Computed values

compound; system; functional; remark; initial-state Bader charge of O (no core hole) [e]; final-state Bader charge of O, including the core-hole charge [e]; change in adsorbate Bader electron population from the ground state to the core-hole state (overestimates electron transfer)
hydroxyl-covered m-HfO2(-111) with terminal OH at 2.3/nm², bridging OH at 2.3/nm² and H2O at 2.3/nm²; "O atom (in C4H10AlO; bonded to C and Al, and to Hf of the surface) of the adsorbed product of the step O-H* + AlMe2(OiPr) → O-AlMe(OiPr)* + CH4, coverage 0.76 × 10¹⁴ cm⁻²"; r²SCAN on r²SCAN+rVV10 geometries; the product may have lower forms; -1.35; -0.79; 0.17